Calculated properties

compound & system & theory & remark & Zn 2p core-level shift (CLS) from the mean Zn binding energy in the pristine film [eV] \\
\hline
amorphous Ga-Zn oxide (Ga:Zn = 1:1) & Zn atom (neighbours O at 1.87, 1.89 and 2.02 Å; nearest metal Zn at 2.65 Å; 2.58 Å from the defect) at interstitial H (charge +1; as a hydroxyl; nearest metals Zn at 2.2 Å, Ga at 2.3 Å, Zn at 2.4 Å, Zn at 2.6 Å and Ga at 2.6 Å) & LAK ΔSCF on r²SCAN geometries & not checked against measurements; a learned potential made the glass; without the cell's charged background, about 0.2 eV higher per unit of positive charge & 0.94 \\